Computed values

r²SCAN+rVV10 predicts that the etch step (*Ge)2(*GeH)Ge(OH) + HBr(g) → (*Ge)2(*GeH)GeBr + H2O(g) (HBr replacing OH) on Ge(100)-(2×1) fully covered by OH–Ge–Ge–H dimers, all oriented the same way within the row (at the Ge that starts bonded to O at 1.80, Ge at 2.44, Ge at 2.45 and Ge at 2.52 Å, whose 1.80 Å bond breaks, 1.28 nm² cell) (remark: this method missed its lab check on barriers; a higher saddle may lie on the way; the saddle covers only a later part of the step; the saddle covers only part of the step) has an E_a,rev (from adsorbed products) of 0.64 eV.